amorphous HfO2 with 6.7 OH per nm², carrying the product of O-H* + MoOF4 → O-MoOF3* + HF, reaction MoOF3* + H2 → MoHOF2* + HF, 1.19 nm² cell, gas at 10 Pa by transition-state theory on r2SCAN+rVV10 (remark: not checked against measurements; one patch of a glass that a learned potential made; the precursor's own reaction is doubtful; with estimated vibrations) => Arrhenius activation energy of the gaseous product's desorption step, 250 °C 0.56 eV, log10 of the attempt frequency for desorption of the volatile product in s⁻¹ at 250 °C 16.2, 250 °C desorption rate constant of the gaseous product, as log10(k/s⁻¹) 10.8
clean ruthenium (0001) surface, reaction Hf(NMe2)4 → C8H23HfN4* + H* (by C-H scission; Hf(NMe2)4 = tetrakis(dimethylamido)hafnium) at a full inhibitor layer of (dimethylamino)dimethyl(octyl)silane (bound by SiMe2(nOct)(NMe2) → SiC12H28N* + ½ H2; 1.9 per nm²), less one molecule per cell,, 1.57 nm² cell, gas at 10 Pa by transition-state theory on rev-vdW-DF2//r2SCAN+rVV10 (remark: not checked against measurements; an unconfirmed saddle; assumes that the H is carried off; the inhibitors move aside, over an unknown barrier; the reference layer relaxed to a lower form; with estimated vibrations) => log10(r_net / s⁻¹) per site at 150 °C, competing reactions neglected -1.5, log10(r_net / s⁻¹) per site at 250 °C, competing reactions neglected -2.5, log10(r_net / s⁻¹) per site at 350 °C, competing reactions neglected -3.2
amorphous SiO2 surface with an OH density of 4.1 nm⁻², reaction O-H* + TiBr4 → O-TiBr3* + HBr at a full inhibitor layer of (dimethylamino)trimethylsilane (bound by SiMe3(NMe2) + H* → SiC3H9* + C2H7N; 2.8 per nm²), less one molecule per cell,, 1.45 nm² cell by r2SCAN+rVV10 (remark: one patch of a glass that a learned potential made; the slab has a lower form) => H–Br distance between the reacting atoms in the transition state 1.59 Å, Ti–O distance between the reacting atoms in the transition state 1.93 Å, O–H distance between the reacting atoms in the transition state 1.35 Å, Ti–Br distance between the reacting atoms in the transition state 2.94 Å
TiN(111), with a full layer of O in the places of the next N, and H on one O in three, carrying the product of O-H* + Mo(NMe2)4 → O-Mo(NMe2)3* + HNMe2, reaction Mo(NMe2)3* + H2 → MoH(NMe2)2* + HNMe2, 0.93 nm² cell, gas at 10 Pa by transition-state theory on optB88-vdW//r2SCAN+rVV10 (remark: not checked against measurements; the precursor's own reaction is doubtful) => Arrhenius activation energy at 250 °C, relative to the adsorbed state 1.73 eV, log10 of the forward rate constant from the adsorbed state (s⁻¹) at 250 °C -5.6, lg(k_rev/s⁻¹), T = 250 °C 7.2, log10 of the reactive sticking probability at 250 °C -18.1
clean tungsten (110) surface, reaction Hf(NMe2)4 → C8H23HfN4* + H* (by C-H scission; Hf(NMe2)4 = tetrakis(dimethylamido)hafnium) at a full inhibitor layer of dichlorodimethylsilane (bound by SiMe2Cl2 → SiC2H6* + 2 Cl*; 2.0 per nm²), less one molecule per cell,, 1.48 nm² cell, gas at 10 Pa by transition-state theory on r2SCAN+rVV10 (remark: not checked against measurements; assumes that the H is carried off; with estimated vibrations) => log10(r_net / s⁻¹) per site at 150 °C, competing reactions neglected 3.2, log10(r_net / s⁻¹) per site at 250 °C, competing reactions neglected 1.4, log10(r_net / s⁻¹) per site at 350 °C, competing reactions neglected 0.1
clean copper (111) surface, reaction HfCp(NMe2)3 → Hf(C5H5)(NMe2)2* + NMe2* (HfCp(NMe2)3 = (cyclopentadienyl)tris(dimethylamido)hafnium) at a full inhibitor layer of butanoic acid (bound by nPrCOOH → C4H7O2* + ½ H2; 6.1 per nm²), less one molecule per cell,, 1.48 nm² cell by rev-vdW-DF2//r2SCAN+rVV10 (remark: not checked against measurements; a surface atom is drawn up, over an unknown barrier) => energy change of reaction from isolated reactants to adsorbed products 2.56 eV